{"formula": "orthorhombic As2O5", "xc": "r²SCAN", "highest polar longitudinal frequency [cm-1]": 968}
{"formula": "CdZn4Se5", "sg": "I-4m2", "xc": "r²SCAN", "highest polar longitudinal frequency [cm-1]": 241}
{"formula": "Li2La2Ti3O10", "sg": "I4/mmm", "xc": "r²SCAN", "highest polar longitudinal frequency [cm-1]": 888}
{"formula": "C6H12CaO14P2", "sg": "P-1", "xc": "r2SCAN and r2SCAN+rVV10", "highest polar longitudinal frequency [cm-1]": 3624}
{"formula": "ZnGaAlF6", "sg": "P312", "xc": "r²SCAN", "highest polar longitudinal frequency [cm-1]": 645}
{"formula": "Ag2HgSiS4", "sg": "Pmn21", "xc": "r²SCAN", "highest polar longitudinal frequency [cm-1]": 534}
{"formula": "ZnMn3O7", "sg": "R-3", "xc": "r2SCAN+U and HSE06", "highest polar longitudinal frequency [cm-1]": 732}
{"formula": "BaSr2O3", "sg": "P-3m1", "xc": "r²SCAN", "highest polar longitudinal frequency [cm-1]": 449}